According to r2SCAN meta-GGA, Nb3C2Sb (P63/mmc) has a D_calc of 8.20 g/cm^3, an atomization energy per atom of 6.66 eV per atom and a total DOS at the Fermi energy of 0.521 per eV per atom.
According to r2SCAN meta-GGA, tetragonal SnRhMn₂ has a D_calc of 8.77 g/cm^3, a ΔE vs. competing phases of -18 meV atom⁻¹, an atomization energy per atom of 4.14 eV per atom and a total DOS at the Fermi energy of 0.41 per eV per atom.
At the r2SCAN meta-GGA level, TaHf₅As₃ (Pnnm, no. 58) shows a D_calc of 12.55 g/cm^3, an atomization energy per atom of 6.23 eV per atom and a total DOS at the Fermi energy of 0.479 per eV per atom.
According to r2SCAN meta-GGA, V₂Ti₂Zn₃LiN₈ (P-4, no. 81) has a D_calc of 4.61 g/cm^3, a ΔE vs. competing phases of 91 meV atom⁻¹, an atomization energy per atom of 4.87 eV per atom and a total DOS at the Fermi energy of 0.25 per eV per atom.
At the r2SCAN meta-GGA level, MoSnBaO₆ (P-1, no. 2) shows a D_calc of 5.45 g/cm^3, a ΔE vs. competing phases of 66 meV atom⁻¹ and an atomization energy per atom of 5.51 eV per atom.
According to r2SCAN meta-GGA, Cu₃Si (I4/mmm, no. 139) (ISPIN = 1) has a D_calc of 7.83 g/cm^3, an atomization energy per atom of 4.13 eV per atom and a total DOS at the Fermi energy of 0.229 per eV per atom.
According to r2SCAN+U, TaMnBaO₅ (C2/m, no. 12) has a D_calc of 7.41 g/cm^3 and a ΔE vs. competing phases of 20 meV atom⁻¹.
At the r2SCAN+rVV10 level, Hf₄S₅ (Cm, no. 8) (ISPIN = 1) shows a D_calc of 8.77 g/cm^3 and a total DOS at the Fermi energy of 0.281 per eV per atom.
According to r2SCAN meta-GGA, Ru₃Fe (P6₃/mmc, no. 194) has a D_calc of 11.38 g/cm^3, a ΔE vs. competing phases of 102 meV atom⁻¹, an atomization energy per atom of 5.79 eV per atom and a total DOS at the Fermi energy of 0.71 per eV per atom.
According to r2SCAN meta-GGA, CdRu₃W₃ (P4/nmm, no. 129) has a D_calc of 14.52 g/cm^3, a ΔE vs. competing phases of 208 meV atom⁻¹, an atomization energy per atom of 6.09 eV per atom and a total DOS at the Fermi energy of 0.73 per eV per atom.
At the r2SCAN meta-GGA level, Sc₂SrSiO₆ (P-1, no. 2) shows a D_calc of 3.92 g/cm^3, a ΔE vs. competing phases of 39 meV atom⁻¹ and an atomization energy per atom of 6.68 eV per atom.
According to r2SCAN meta-GGA, InMgSi (P-1, no. 2) has a D_calc of 4.20 g/cm^3, a ΔE vs. competing phases of 55 meV atom⁻¹, an atomization energy per atom of 2.98 eV per atom and a total DOS at the Fermi energy of 0.26 per eV per atom.
According to r2SCAN meta-GGA, V3Co2Ru6Zn (P-3m1) has a D_calc of 9.94 g/cm^3, a ΔE vs. competing phases of 82 meV atom⁻¹, an atomization energy per atom of 5.40 eV per atom and a total DOS at the Fermi energy of 0.69 per eV per atom.
At the r2SCAN+rVV10 level, P₄O₉ (P2₁/m, no. 11) shows a D_calc of 2.76 g/cm^3, a ΔE vs. competing phases of 45 meV atom⁻¹ and an atomization energy per atom of 5.12 eV per atom.
According to r2SCAN+rVV10, SiSe (R-3m, no. 166) has a D_calc of 4.23 g/cm^3, a ΔE vs. competing phases of 162 meV atom⁻¹, an atomization energy per atom of 3.98 eV per atom and a total DOS at the Fermi energy of 0.10 per eV per atom.
According to r2SCAN+U, SrFe2O4 (P21) has a D_calc of 4.20 g/cm^3 and a ΔE vs. competing phases of 8 meV atom⁻¹.